Simulation summary

Sn2Ag3 (Pnma) by r2SCAN+rVV10 → E_form 0.07 eV per atom
FeSi-type CrSi by r²SCAN → elastic shear modulus 113 GPa, modulus of elasticity 274 GPa; vs lab value: Young's modulus 269.78 GPa
In5RuY (P4/mmm) by r²SCAN → elastic shear modulus 42 GPa, modulus of elasticity 108 GPa
Sr3Mg4Si4 (Immm), interstitial F by r²SCAN → interstitial fluorine binding energy 4.68 eV, partial atomic volume of a single added F atom 11.5 Å3, change in total magnetization of the cell upon insertion of one F atom 0.00 μ_B
Ge2Te3 (P-3) by r2SCANh → E_form -0.08 eV per atom
Au8CoCs8I16Br7 (P1) by r2SCAN+rVV10 → elastic shear modulus 5 GPa, modulus of elasticity 15 GPa
Al8Ir2V (010) surface (Immm) by r²SCAN → specific surface energy 1.78 J/m²
Al2InNi5 (I4/mmm) by r²SCAN → average energy of a set of vacancies 0.93 eV
IrTi16Hf7O48 (P1) by r²SCAN (remark: the magnetic order is undecided) → maximum atomic magnetic moment μ_max 0.48 μ_B, magnetic polarization J 0.01 T, E(lowest non-FM order) − E(FM) 0.0 meV per magnetic atom
AgMg2AlS4 (Pmn21) by r2SCAN+rVV10 → density ρ 2.97 g cm⁻³, decomposition energy ΔEd (compound minus competing phases) 22 meV/atom, cohesive energy 4.13 eV per atom
SnSc3O (Pm-3m) by r2SCAN+rVV10 → elastic shear modulus 35 GPa, modulus of elasticity 95 GPa
Ta2CrS6 (C2/m) by r2SCAN+rVV10 (remark: the magnetic order is undecided) → magnetic moment 0.28 μ_B/atom
ZnNiGd (11-21) surface (P-62m), slab: large by learned potential, on a structure that it relaxed and DFT didn't → MLIP adsorption energy of OH at the MLIP-relaxed geometry, without DFT relaxation -1.93 eV, MLIP adsorption energy of OOH at the MLIP-relaxed geometry, without DFT relaxation 1.53 eV, E_ads(OH) − E_ads(OOH) (MLIP energies, MLIP-relaxed geometry, no DFT relaxation) -3.467 eV
SnCu3 (P63/mmc) by r2SCAN with the coupling to phonons → electronic heat capacity coefficient γel (r2SCAN functional) 3.08 mJ/(mol K²)
ZnCu2SiSeS3 (Pc) by derived from HSE06, and from the study of doping limits (r2SCAN+rVV10, against HSE06's band edges) → energy difference between the n-type and p-type doping limits 0.72 eV
Ni2Fe7 (P-3m1), C_i defect by r²SCAN → interstitial carbon binding energy -1.55 eV, partial atomic volume of a single added C atom 6.2 Å3, change in total magnetization of the cell upon insertion of one C atom -1.96 μ_B
Ga2Mg6Ba (P4/mmm) by r²SCAN → elastic shear modulus 25 GPa, modulus of elasticity 62 GPa
Al4ZnNi2La (Immm) by r²SCAN → V/N 16.9 Å³/atom
TeSO4 (Cc), Fe_Te defect by the study of a defect (r2SCAN, against HSE06's band edges) → energy of formation of the defect with the Fermi energy at the gap centre, in the growth limit that favours it 1.39 eV
Tm2CaGe4O12 (Cmme) by HSE06 → density ρ 5.74 g cm⁻³, decomposition energy ΔEd (compound minus competing phases) 3 meV/atom
GaCu3S4 (Pmn21) by r²SCAN → magnetic moment 0.00 μ_B/atom
D019 Ir3W by r²SCAN → density ρ 21.86 g cm⁻³, decomposition energy ΔEd (compound minus competing phases) -65 meV/atom, cohesive energy 7.70 eV per atom, electronic DOS g(EF) 0.50 per eV per atom
In2TeS5 (P1), Cu_i defect by the study of a defect (r2SCAN+rVV10, against HSE06's band edges) → energy of formation of the defect with the Fermi energy at the gap centre, in the growth limit that favours it 0.20 eV, midgap interstitial formation energy E_form relative to the elemental phase -0.61 eV
GaZr6Te2 (P-62m) by r²SCAN → elongation of the equilibrium crystal shape 1.24, flatness of the equilibrium crystal habit 1, percentage area of the main crystallographic form in the equilibrium habit 48 %, ⟨γ⟩_Wulff 1.321 J/m², formation energy of a 5 nm nanoparticle -0.462 eV per atom, Wulff shape sphericity Ψ 0.95